Calculated properties

With PET-OMat-S (machine-learned potential), we obtain for Mo substituting for Nb in CaNb2Ru3 in P4/mmm (1 in 8) a substitution energy E_sub of 1.1 eV.
With r2SCAN, we obtain for Ga substituting for Ge (GaGe) (next to 3 Si and 1 Sn) in ordered Sn0.125Ge0.25Si0.625 in Pm (1 of 8 replaced) a substitution energy E_sub of 0.4 eV.
With AM05+U, we obtain for V2DyK3O8 in P-3m1 (remark: not the ground state) a maximum spin magnetic moment on a single atom of 4.939 μ_B.
With revTPSS, we obtain for ordered IrSbSe0.25S0.75 in R3 (remark: doubtful) an electron effective mass of 0.86 m0.
With HISS, we obtain for the (010) surface of Ni3Cu in C2/m (7.4 Å film) (remark: doubtful: it includes the strain energy of another functional's geometry) a surface formation energy of 1.7 J m-2.
Calculations on Ta substituting for Ca (TaCa) (14-fold site) in Mg4Ca8Sr in C2/m (1 of 16 replaced) with LDA (remark: doubtful: it includes the strain energy of another functional's geometry) yield a substitution energy E_sub of 3.5 eV.
Calculations on Ca substituting for Rb (CaRb) (next to 3 Cu, 4 K, 4 Rb and 3 Sb) in CuK2Rb3Sb2 in R-3m (1 of 12 replaced) with TM (remark: doubtful: the moment doesn't fit the electron count, so bands are partly filled on this k-mesh) yield a computed width of the largest electronic gap close to EF of 0.650 eV and a computed gap between the highest occupied and lowest unoccupied levels of 0.000 eV.
Calculations on Au substituting for Mo (site 2 of 2) in α-NiMoO4 in C2/m (1 in 4) with PBEsol yield a substitution energy E_sub of 9.2 eV.
With MN12-SX, we obtain for Ir substituting for Rh (IrRh) in RhTe6I3 in R-3c (1 of 4 replaced) a computed width of the largest electronic gap close to EF of 1.544 eV and a computed gap between the highest occupied and lowest unoccupied levels of 1.544 eV.
Calculations on ordered PbSi0.5Ge0.5O3 in Fm-3m with MS2 yield a mean atomic volume of 11 Å^3/atom.
Calculations on the (100) surface plane of LaSb2 in P4/nmm (9.0 Å thick) with HSE06 (remark: doubtful: it includes the strain energy of another functional's geometry) yield a surface formation energy of 0.5 J m-2.
With r2SCAN, we obtain for Zn substituting for Ca in LiCa3SbO6 in R-3c (1 in 12) a substitution energy E_sub of 4.3 eV.
Calculations on Pt3Co15Mo3NbTa2 in P1 with PBEsol yield a computed Eg of 0.0 eV.
With SOGGA11-X, we obtain for Bi substituting for Zn (BiZn) (site 2 of 3) in Mo2Zn3O9 in P21/m (1 of 6 replaced) a computed width of the largest electronic gap close to EF of 3.115 eV, a computed gap between the highest occupied and lowest unoccupied levels of 2.649 eV and a net spin magnetization integrated over the cell of 1 μ_B.
With HSE03, we obtain for a (11-20) slab of FePtO2 (ca. 8 Å thick, in the ordered crystal's own setting, outermost Fe sites occupied by Cr) (remark: doubtful: this k-mesh is coarse for a metal) a WF of 4.1 eV.
Calculations on neutral interstitial B (B_i) in CrBO4 in I-4 (30 atoms/cell) with PBEsol yield a maximum host-atom displacement Δr_max of 2.293 Å.